Calculated properties

Formula; Symmetry; Case; experiment; Functional; Remark; Result
YCd₂AsO₆; No. 146; -; -; SevenNet-0 (machine-learned potential); -; E_form -1.8 eV per atom
BaLaAuS₂Se; No. 63; -; -; hybrid DFT (HSE06); -; computed VBM–CBM gap 2.4 eV
SnPt₃S₄Se₂Te₂; No. 1; -; -; HSE06+D3(BJ); -; E_form -0.5 eV per atom
defect chalcopyrite MnGa₂S₄; -; -1.5% biaxial strain in the (001) plane; -; SevenNet-0 (machine-learned potential); -; lowest optical phonon frequency at Γ (imaginary shown as negative) 90.87 cm⁻¹
CrNi₃Zn₂; No. 123; -; -; PET-OMat-S (machine-learned potential); -; bulk modulus B 165 GPa
Y₂Pt₃NiAl₂; No. 156; -; -; r2SCAN+rVV10; -; atomic volume 18 A^3/atom
Ni₅AuSn₆; No. 148; -2.25% biaxial strain in the (0001) plane, other dimensions held; -; DFT (r2SCAN); without LO-TO splitting; highest optical phonon frequency at Γ 267 cm⁻¹
LiIrS₂; No. 164; -; -; TASK; doubtful; average electron effective mass 0.62 m0
FrK₃Br₄; No. 65; -; -; HISS+SOC; -; Debye temperature from elastic constants 139.4 K
chalcopyrite CuBS₂; -; +2.25% biaxial strain in the (100) plane, other dimensions held; -; PET-OMAD-S (machine-learned potential); -; "strain energy per atom 11.10 meV per atom; average in-plane stress (tensile positive) 5.508 GPa"
Lu₃InS₆; No. 146; -; -; DFT (r2SCAN); -; average electron effective mass 0.78 m0
InAl₂GaAsBi₃; No. 6; -; -; DFT (PBEsol); -; lowest optical phonon frequency at Γ (imaginary shown as negative) 15.19 cm⁻¹
Lu₇InO₁₂; No. 6; -; -; DFT (PBEsol); -; atomic volume 12 A^3/atom
Mo₂C; No. 162; -; Mo2C (phase not stated): formation enthalpy = -10.9 kcal/mol (298 K); hybrid DFT (HSE06); -; E_form -0.1 eV per atom
BaInGa₃; No. 119; +1% biaxial strain in the (001) plane; -; hybrid DFT (HSE06); -; "DOS near EF (about ±0.2 eV) 0.229 states/eV per atom; strain energy per atom 1.227 meV per atom; average in-plane stress (tensile positive) 0.813 GPa"
YCuSe2; C2/m; -; -; DFT (LDA); -; harmonic mean of the directional hole effective masses 0.316 m0
GaAl2Sb3; I-4m2; at 1 GPa; -; GW (G₀W₀@r2SCAN); -; computed direct band gap 1.554 eV
MgCd₂ZnO₄; No. 160; +5.4% shear strain between [0001] and [11-20]; -; MACE-MPA-0 (machine-learned potential); -; lowest optical phonon frequency at Γ (imaginary shown as negative) 28.34 cm⁻¹
Mo₆RhCu; No. 200; -; -; DFT (PBEsol); -; "νH 0.344; polycrystalline longitudinal sound velocity 6.129 km s⁻¹; polycrystalline shear wave velocity 2.989 km s⁻¹; Debye temperature from elastic constants 408.6 K"
CdTlAsSe; No. 160; -; -; DFT (LDA); -; E_form -0.2 eV per atom
Sc₂ZnSnO₆; No. 146; -1% uniaxial strain along [0001]; -; hybrid DFT (HSE06); -; computed VBM–CBM gap 4.9 eV
BAl₃Sb₄; No. 160; -; -; DFT (LDA); -; DOS near EF (about ±0.2 eV) 0.034 states/eV per atom
β-HgS; F-43m; +1% biaxial strain in the (001) plane; -; PET-OMAD-S+D3(BJ) (machine-learned potential); -; "strain energy per atom 0.431 meV per atom; average in-plane stress (tensile positive) 0.273 GPa"
VMoP₂; No. 25; 3 + 3 superlattice; -; DFT (PBEsol); -; E_form -0.9 eV per atom
Cs2Pb2O3; R-3m; -; -; MACE-MPA-0 (machine-learned potential); -; bulk modulus B 23 GPa
Fe₂CrCSn; No. 123; +3% uniaxial strain along [001]; -; DFT (LDA); -; net magnetic moment μ 0.8 Bohr magnetons per atom
gamma-CsPbI3; Pnma; -; -; hybrid DFT (HSE06); -; computed direct band gap 3.304 eV
BaZn₃Ga; No. 107; -; -; hybrid DFT (HSE06); -; atomic volume 23 A^3/atom
Rb₂AuH₅; No. 107; +2.4% biaxial strain in the (001) plane; -; hybrid DFT (HSE06); -; "computed direct band gap 2.615 eV; strain energy per atom 1.541 meV per atom; average in-plane stress (tensile positive) 0.499 GPa"
AuBiO₄; No. 82; -; -; DFT (PBEsol); doubtful: two programs disagree under PBEsol; E_form -0.3 eV per atom
SrPb₄Se₂S₃; No. 71; -; -; hybrid DFT (HSE06); -; computed VBM–CBM gap 1.4 eV
ZrTa₂C₃; No. 71; -; -; DFT (PBEsol); without LO-TO splitting; highest optical phonon frequency at Γ 641 cm⁻¹